compound; symmetry; case; functional; remark; result
ordered Sn0.5Ge0.5O2; Cmmm; -; DFT (PBEsol); -; "lattice constant a 6.450 Å; lattice constant b 6.562 Å; lattice constant c 3.060 Å; density 6.547 g/cm³; mean distance to the nearest neighbour 1.929 Å; shortest distance from Sn to its first shell of neighbours 2.036 Å"
CuAu-type In0.5Ga0.5As; -; -; PBE+D3; -; volume 26.1 Å³ per atom
InCa3; Fm-3m; (001) biaxial strain, ε = +1%; r2SCAN meta-GGA; -; "density 2.969 g/cm³; mean distance to the nearest neighbour 3.495 Å; shortest distance from Ca to its first shell of neighbours 3.495 Å; longest distance from Ca to its first shell of neighbours 3.495 Å; strain normal to the (001) plane -1.179 %"
Ge2Al2O5; P-3m1; in the Ge2Ga2O5 lattice; rVV10; -; calculated smallest direct gap 1.176 eV
RhTi; P-6m2; -; revPBE; -; "density of states within about 0.2 eV of the Fermi level 1.462 states/eV per atom; mean Fermi velocity 2.659 10⁵ m/s"
ZnSnN2 (zinc tin nitride); P-6m2; -; vdW-DF-cx; -; volume 14.8 Å³ per atom
MnLiSrAs2; I-4m2; -; DFT (PBEsol); -; "density of states within about 0.2 eV of the Fermi level 0.342 states/eV per atom; spin polarisation near the Fermi level 14.58 %; largest spin moment on one atom 3.465 μB"
ZnCs3Br5; I4/mcm; -; DFT (PBEsol); doubtful; hole mass (harmonic mean over directions) 1.862 m_e
NbNiMn2O6; R3; -; DFT (PBEsol); not the ground state; "density of states within about 0.2 eV of the Fermi level 0.439 states/eV per atom; spin polarisation near the Fermi level -79.24 %; largest spin moment on one atom 4.116 μB"
Co2Nb; Fd-3m; -; PET-OMat-S (machine-learned potential); without LO-TO splitting; top optical phonon 355 cm⁻¹
LaYCr2O6; R3; -; DFT (PBEsol); -; largest spin moment on one atom 2.236 μB
SnPbO2; P4mm; -; PBE+D3(BJ); -; energy of formation -1.28 eV per atom
Pt3S2Se4; P-3m1; -0.75% strain applied along the [11-20] axis; PBE+D3(BJ); -; "lattice constant a 3.705 Å; lattice constant c 14.39 Å; density 9.416 g/cm³; mean distance to the nearest neighbour 2.472 Å; shortest distance from Pt to its first shell of neighbours 2.431 Å; longest distance from Pt to its first shell of neighbours 2.513 Å"
AlGa6Sb7; Imm2; (001) biaxial strain, ε = -0.5%; DFT (PBEsol); doubtful: the gap is so narrow that the bands may be inverted; hole mass (harmonic mean over directions) 0.040 m_e
VScSi2; Pmc21; +3% strain applied along the [001] axis; WC; -; density of states within about 0.2 eV of the Fermi level 0.398 states/eV per atom
TaVSe4; P-6m2; (0001) biaxial strain, ε = -0.8%; DFT (PBEsol); -; "density of states within about 0.2 eV of the Fermi level 0.634 states/eV per atom; spin polarisation near the Fermi level -19.50 %; largest spin moment on one atom 1.048 μB"